Simulation summary

Tersoff (force field) gives zinc-blende SiGe in F-43m (-0.75% biaxial strain in the (001) plane) a lowest optical phonon frequency at Γ (imaginary shown as negative) of 447.3 cm^-1.
DFT-PBE predicts that Cu2Zn in I4/mmm (+2% biaxial (001) strain at constant perpendicular cell length) has a lowest optical phonon frequency at Γ (imaginary shown as negative) of 159.6 cm^-1.
PET-MAD-S 1.6 (machine-learned potential) gives C4NbTa3 in Pmmm a lowest optical phonon frequency at Γ (imaginary shown as negative) of -30.28 cm^-1.
MACE-MPA-0+D3(BJ) (machine-learned potential) predicts that AlGaIn2O6 in Cm has a lowest optical phonon frequency at Γ (imaginary shown as negative) of 30.54 cm^-1.
DFT-PBE predicts that w-BN ((0001)-plane biaxial strain: +1.5%) has a lowest optical phonon frequency at Γ (imaginary shown as negative) of 472.7 cm^-1.
DFT-PBEsol predicts that In3P2As in P3m1 has a lowest optical phonon frequency at Γ (imaginary shown as negative) of 41.68 cm^-1.
PET-OMAD-S (machine-learned potential) predicts that AsGa3InSb3 in R3m has a lowest optical phonon frequency at Γ (imaginary shown as negative) of 46.48 cm^-1.
rev-vdW-DF2 predicts that MnI2 in P-3m1 (at 2 GPa) (remark: not the ground state) has a lowest optical phonon frequency at Γ (imaginary shown as negative) of 71.49 cm^-1.
PET-MAD-S 1.6 (machine-learned potential) gives Ge2SSe in R-3m a lowest optical phonon frequency at Γ (imaginary shown as negative) of -127.3 cm^-1.
PET-MAD-S 1.6 (machine-learned potential) gives As2Cd2Sr in P-3m1 a lowest optical phonon frequency at Γ (imaginary shown as negative) of 61.69 cm^-1.
MACE-MPA-0 (machine-learned potential) predicts that NiReSb in F-43m has a lowest optical phonon frequency at Γ (imaginary shown as negative) of 82.69 cm^-1.
PET-OMAD-S (machine-learned potential) gives As2MgSi in Pna21 a lowest optical phonon frequency at Γ (imaginary shown as negative) of 53.50 cm^-1.
DFT-PBE predicts that FPSnZn in P4/mmm has a lowest optical phonon frequency at Γ (imaginary shown as negative) of -55.88 cm^-1.
PET-OMAD-S (machine-learned potential) predicts that Ga3Y in Pm-3m (external pressure of 10 GPa) has a lowest optical phonon frequency at Γ (imaginary shown as negative) of 112.6 cm^-1.
PET-OMat-S+D3(BJ) (machine-learned potential) gives 1T-Se2Sn in P-3m1 (-2.25% strain applied along the [1-100] axis) a lowest optical phonon frequency at Γ (imaginary shown as negative) of 120.0 cm^-1.
DFT-PBEsol gives GeO4Si in C2221 ((010)-plane biaxial strain: +1%) a lowest optical phonon frequency at Γ (imaginary shown as negative) of 55.83 cm^-1.